Calculated properties

r2SCAN predicts that migration of S atoms along the symmetric Σ7 [-111] tilt grain boundary on the (321) plane in fcc Ir (remark: this method missed its lab check) has a segregation energy from its most stable site in bulk Ir (negative if bound) of -2.03 eV.